Simulation summary

[DFT-HSE06] Sr4Cd2Bi3Sb (space group Cm): volume = 35.2 Å³/atom
[DFT-r2SCAN] PtPd2In (space group P4/mmm), Au substituting for Pd, 6.25% Au: DOS near E_F (about ±0.4 eV) = 0.687 states/eV per atom
[DFT-PBEsol] AcZnPO (space group P4/nmm), Si incorporated on the P sublattice (Si_P), site fraction 1/8: substitution energy E_sub = 1.73 eV
[DFT-r2SCAN] RuRh4 (space group R-3m): volume = 13.7 Å³/atom